compound	space group	method	remark	formation energy from the elements [eV atom⁻¹]
GeNi5Sn	P4/mmm	TM	-	-0.23
InRh3	I4/mmm	GGA-PBEsol	-	-0.16
AsHfLa	P4/nmm	r²SCAN	-	-1.03
As2TeSeCl2	P-1	r2SCAN+D3(BJ)	-	-0.39
CMoV	P31m	MS1	doubtful: it includes the strain energy of another functional's geometry	-0.31
AsScSe	I4/mmm	GGA-PBEsol	-	-1.27
Ag4Pd2Y	I4/mmm	r²SCAN	-	-0.24
BGa2InN3P	Cm	DFT-LDA	-	-0.35
Ga5P4Sb	R3m	r²SCAN	-	-0.41
MgPb3Se2Te2	R3m	DFT-LDA	doubtful: it includes the strain energy of another functional's geometry	-0.57
Al3Cu2Rh	P4/mmm	DFT-LDA	-	-0.51
Au2PtY	P4/mmm	TM	-	-0.61
NaLaSe2	P-3m1	r²SCAN	-	-1.97
AgCa2Mg	Amm2	HSE	-	-0.14
AlIn2Zr3	P4/mmm	OFR2	-	-0.43
CsIr3O6Rb2	Cm	optB88-vdW	doubtful: it includes the strain energy of another functional's geometry	-1.06